Relaxed structures from a DFT study of gaseous In(OH)(Me-amd)2; name: bis(N,N'-dimethylacetamidinato)(hydroxo)indium

They can include metastable forms and fragments. An ion may have rearranged or come apart. Learned potentials proposed many of the starting structures.

The neutral form of In(OH)(Me-amd)2 (8 C, 19 H, 1 In, 4 N and 1 O atoms, singlet), relaxed in ωB97X-D3(BJ):
33
pbc="F F F"
In -0.829 0.579 -0.338
O -2.398 1.669 -0.95
H -2.526 2.439 -0.387
C -1.497 -2.571 0.854
N -1.094 -1.578 -0.112
C -0.692 -1.852 -1.348
C -0.651 -3.236 -1.937
N -0.332 -0.781 -2.035
C 0.069 -0.843 -3.42
H -2.42 -3.105 0.56
H -1.704 -2.066 1.809
H -0.712 -3.325 1.049
H 0.358 -3.454 -2.321
H -0.93 -4.008 -1.21
H -1.343 -3.291 -2.792
H -0.725 -1.245 -4.077
H 0.296 0.173 -3.773
H 0.976 -1.458 -3.575
C 2.272 2.022 -0.599
N 1.067 1.589 0.068
C 0.843 1.718 1.371
C 1.805 2.362 2.334
N -0.319 1.222 1.761
C -0.756 1.263 3.136
H 3.184 1.551 -0.188
H 2.208 1.734 -1.658
H 2.41 3.119 -0.567
H 2.096 1.639 3.111
H 2.711 2.729 1.837
H 1.315 3.206 2.842
H -0.088 0.699 3.814
H -1.755 0.808 3.209
H -0.838 2.293 3.531

The cation of In(OH)(Me-amd)2 (8 C, 19 H, 1 In, 4 N and 1 O atoms, charge +1, doublet), relaxed in ωB97X-D3(BJ):
33
pbc="F F F"
In -0.986 0.425 -0.217
O -2.275 1.909 -0.042
H -3.052 1.871 -0.609
C -0.271 -0.679 -3.404
N -0.56 -0.758 -1.983
C -0.741 -1.892 -1.32
C -0.642 -3.262 -1.919
N -1.032 -1.701 -0.033
C -1.283 -2.782 0.9
H 0.692 -1.152 -3.66
H -0.209 0.379 -3.694
H -1.062 -1.14 -4.018
H -1.607 -3.782 -1.811
H -0.372 -3.234 -2.981
H 0.109 -3.854 -1.375
H -0.419 -3.461 0.993
H -1.482 -2.359 1.894
H -2.165 -3.382 0.614
C 1.97 2.19 -0.839
N 0.991 1.582 0.031
C 0.987 1.732 1.352
C 1.959 2.543 2.153
N -0.044 1.058 1.873
C -0.36 1.092 3.276
H 2.997 2.011 -0.482
H 1.857 1.775 -1.848
H 1.803 3.281 -0.884
H 2.517 1.893 2.845
H 2.677 3.072 1.516
H 1.415 3.285 2.756
H 0.532 1.144 3.918
H -0.963 0.211 3.533
H -0.983 1.987 3.464

The anion of In(OH)(Me-amd)2 (8 C, 19 H, 1 In, 4 N and 1 O atoms, charge -1, doublet), relaxed in ωB97X-D3(BJ):
33
pbc="F F F"
In -2.11 0.807 -0.396
O -2.178 1.803 -2.247
H -2.775 2.555 -2.191
C -1.184 -2.226 2.12
N -1.473 -1.481 0.921
C -0.921 -1.786 -0.22
C -0.023 -2.99 -0.439
N -1.152 -0.946 -1.241
C -0.656 -1.163 -2.574
H -1.502 -3.289 2.074
H -1.731 -1.769 2.962
H -0.11 -2.213 2.397
H 1.025 -2.655 -0.52
H -0.089 -3.711 0.386
H -0.278 -3.503 -1.378
H -1.083 -2.066 -3.059
H -0.94 -0.296 -3.188
H 0.449 -1.257 -2.623
C -0.715 1.641 2.217
N -0.522 1.689 0.781
C 0.767 1.736 0.375
C 0.988 1.757 -1.128
N 1.75 1.77 1.23
C 3.098 1.841 0.713
H -0.292 2.534 2.712
H -1.794 1.586 2.438
H -0.218 0.765 2.674
H 1.671 2.577 -1.402
H 1.461 0.816 -1.454
H 0.049 1.89 -1.684
H 3.363 1.004 0.032
H 3.812 1.802 1.555
H 3.314 2.779 0.157

The neutral form of In(Me-amd)2 (8 C, 18 H, 1 In and 4 N atoms, doublet), relaxed in ωB97X-D3(BJ):
31
pbc="F F F"
In 1.502 0.162 -0.411
C -0.776 -1.757 -2.131
N -0.117 -0.535 -1.739
C -0.495 0.678 -2.123
C -1.629 0.941 -3.083
N 0.211 1.658 -1.589
C -0.022 3.045 -1.91
H -1.849 -1.773 -1.863
H -0.693 -1.966 -3.214
H -0.3 -2.595 -1.6
H -2.393 1.567 -2.598
H -1.256 1.5 -3.955
H -2.101 0.016 -3.434
H 0.694 3.668 -1.353
H 0.118 3.27 -2.984
H -1.038 3.384 -1.63
C 1.545 -2.905 1.445
N 1.308 -1.509 1.166
C 0.795 -0.665 2.041
C 0.353 -1.039 3.433
N 0.682 0.581 1.59
C 0.099 1.65 2.362
H 2.236 -3.068 2.293
H 0.615 -3.466 1.654
H 2.009 -3.368 0.561
H 0.86 -0.401 4.173
H 0.562 -2.089 3.669
H -0.729 -0.863 3.539
H -0.939 1.433 2.679
H 0.682 1.893 3.271
H 0.065 2.557 1.741

The cation of In(Me-amd)2 (8 C, 18 H, 1 In and 4 N atoms, charge +1, singlet), relaxed in ωB97X-D3(BJ):
31
pbc="F F F"
In -0.003 -0.002 0
C -2.272 -1.317 -2.161
N -1.239 -0.417 -1.674
C -0.722 0.596 -2.365
C -1.124 0.973 -3.756
N 0.211 1.263 -1.685
C 0.929 2.41 -2.211
H -3.204 -0.781 -2.4
H -1.942 -1.875 -3.053
H -2.502 -2.05 -1.377
H -1.511 2.003 -3.76
H -0.242 0.953 -4.414
H -1.889 0.303 -4.163
H 1.632 2.774 -1.45
H 1.513 2.151 -3.11
H 0.248 3.24 -2.462
C 2.399 -2.051 1.259
N 1.291 -1.109 1.266
C 0.719 -0.613 2.361
C 1.125 -0.948 3.762
N -0.27 0.237 2.088
C -1.057 0.915 3.103
H 3.294 -1.636 1.751
H 2.132 -3.002 1.746
H 2.666 -2.274 0.218
H 1.485 -0.038 4.266
H 1.914 -1.708 3.795
H 0.253 -1.311 4.325
H -1.62 0.203 3.729
H -0.428 1.539 3.759
H -1.784 1.575 2.612

The anion of In(Me-amd)2 (8 C, 18 H, 1 In and 4 N atoms, charge -1, singlet), relaxed in ωB97X-D3(BJ):
31
pbc="F F F"
In 2.453 0.239 -0.68
C -0.205 -1.716 -1.592
N 0.452 -0.439 -1.641
C -0.215 0.702 -1.799
C -1.715 0.72 -2.063
N 0.468 1.819 -1.683
C -0.201 3.087 -1.8
H -0.918 -1.821 -0.746
H -0.757 -1.974 -2.522
H 0.558 -2.497 -1.444
H -2.242 1.1 -1.171
H -1.955 1.401 -2.894
H -2.116 -0.274 -2.3
H 0.531 3.897 -1.638
H -0.656 3.271 -2.798
H -1.011 3.24 -1.051
C 1.345 -3.001 1.485
N 1.61 -1.632 1.133
C 0.89 -0.653 1.629
C -0.269 -0.874 2.593
N 1.176 0.583 1.222
C 0.338 1.698 1.571
H 1.478 -3.227 2.567
H 0.325 -3.35 1.208
H 2.053 -3.653 0.945
H -0.232 -0.152 3.424
H -0.281 -1.889 3.012
H -1.223 -0.709 2.063
H -0.705 1.609 1.196
H 0.274 1.885 2.665
H 0.751 2.609 1.11

The neutral form of In(OH)(Me-amd) (4 C, 10 H, 1 In, 2 N and 1 O atoms, doublet), relaxed in ωB97X-D3(BJ):
18
pbc="F F F"
In 0.78 1.003 -2.002
O -0.692 0.769 -3.363
H -0.471 1.15 -4.22
C 1.144 -2.121 -0.513
N 0.777 -0.728 -0.618
C 0.142 -0.052 0.328
C -0.279 -0.638 1.65
N -0.112 1.211 0.012
C -0.818 2.114 0.89
H 1.838 -2.319 0.325
H 0.267 -2.784 -0.398
H 1.657 -2.422 -1.438
H 0.143 -0.043 2.474
H 0.041 -1.68 1.764
H -1.375 -0.592 1.742
H -1.845 1.771 1.113
H -0.296 2.268 1.852
H -0.901 3.095 0.402

The cation of In(OH)(Me-amd) (4 C, 10 H, 1 In, 2 N and 1 O atoms, charge +1, singlet), relaxed in ωB97X-D3(BJ):
18
pbc="F F F"
In 0.024 0.721 -1.99
O -0.022 1.523 -3.732
H 0.317 0.986 -4.462
C 1.006 -2.178 -0.565
N 0.453 -0.832 -0.646
C -0.013 -0.12 0.382
C -0.046 -0.591 1.798
N -0.456 1.082 0.013
C -1.021 2.07 0.923
H 1.901 -2.208 0.075
H 0.262 -2.897 -0.188
H 1.303 -2.5 -1.572
H 0.53 0.104 2.429
H 0.363 -1.601 1.91
H -1.085 -0.58 2.163
H -1.925 1.686 1.421
H -0.29 2.372 1.69
H -1.301 2.963 0.351

The anion of In(OH)(Me-amd) (4 C, 10 H, 1 In, 2 N and 1 O atoms, charge -1, singlet), relaxed in ωB97X-D3(BJ):
18
pbc="F F F"
In 1.189 -1.871 -1.607
O -0.073 -1.503 -3.261
H -0.684 -0.81 -2.982
C 1.647 1.652 -0.627
N 0.93 0.41 -0.736
C 0.026 0.055 0.162
C -0.34 0.956 1.333
N -0.502 -1.148 0.006
C -1.427 -1.697 0.96
H 2.185 1.785 0.337
H 1.004 2.551 -0.761
H 2.41 1.694 -1.422
H -0.286 2.018 1.053
H 0.368 0.794 2.164
H -1.351 0.745 1.708
H -1.659 -2.737 0.672
H -1.039 -1.736 2.001
H -2.399 -1.159 1
